Computed values

Sr2CrZn2As2O2 (space group I4/mmm)
functional: DFT (r2SCAN)
magnetization M: 0.00 μ_B/atom

HfZr2 (space group P-62m)
functional: DFT (r2SCAN)
magnetization M: 0.00 μ_B/atom

Rb4CdV5O15Cl (space group P4)
functional: DFT (r2SCAN)
magnetization M: 0.00 μ_B/atom

AlEuSiN3 (space group Cc, no. 9)
functional: DFT (r2SCAN)
magnetization M: 1.17 μ_B/atom

Ni4MnLa (space group Cccm, no. 66)
functional: DFT (r2SCAN)
remark: the magnetic order is undecided
magnetization M: 0.84 μ_B/atom

TaFe2CuO6 (space group R3, no. 146)
functional: DFT (r2SCAN)
magnetization M: 0.00 μ_B/atom

Al3Mo4Tb2B6 (space group R-3m, no. 166)
functional: DFT-PBE
remark: 4f moments left out
magnetization M: 0.00 μ_B/atom

CsNO2 (space group P3121)
functional: r2SCAN+rVV10
magnetization M: 0.00 μ_B/atom

Rb3TiCl4F2 (space group I4/mmm)
functional: r2SCAN+rVV10
magnetization M: 0.00 μ_B/atom

ZrIr2Cu (space group Pmmn)
functional: DFT (r2SCAN)
magnetization M: 0.00 μ_B/atom

Ta2UC2 (space group P-3m1, no. 164)
functional: DFT (r2SCAN)
magnetization M: 0.08 μ_B/atom

Fe3Ti2Ge2 (space group R3m, no. 160)
functional: DFT-PBE
magnetization M: 0.25 μ_B/atom

Y3Mn2CoSi3 (space group P4/nmm)
functional: DFT (r2SCAN)
magnetization M: 0.05 μ_B/atom

Mg2LiNaH6 (space group Pmc2_1, no. 26)
functional: DFT (r2SCAN)
magnetization M: 0.00 μ_B/atom

Pt5PdTm2B2 (space group P4mm, no. 99)
functional: DFT-PBE
remark: 4f moments left out
magnetization M: 0.00 μ_B/atom

VF2 (space group Pbca, no. 61)
functional: r2SCAN+U+rVV10
magnetization M: 0.00 μ_B/atom

BiCrIrO6 (space group P312)
functional: r2SCAN+U
magnetization M: 0.00 μ_B/atom

MoCaO4 (space group P4/nbm, no. 125)
functional: DFT (r2SCAN)
magnetization M: 0.00 μ_B/atom

YBO3 (space group P2_1/c, no. 14)
functional: DFT-PBE
magnetization M: 0.00 μ_B/atom

CuNaO (space group I4/mmm, no. 139)
functional: hybrid DFT (HSE06)
magnetization M: 0.00 μ_B/atom

PbFCl-type UOCl
functional: r2SCAN+U
magnetization M: 0.00 μ_B/atom

CrYbB4 (space group Cmmm, no. 65)
functional: DFT (r2SCAN)
remark: the magnetic order is undecided
magnetization M: 0.00 μ_B/atom

IrTe2 (space group Pa-3)
functional: DFT-PBE
magnetization M: 0.00 μ_B/atom

Ni5Be3 (space group P4/mmm)
functional: DFT-PBEsol
magnetization M: 0.00 μ_B/atom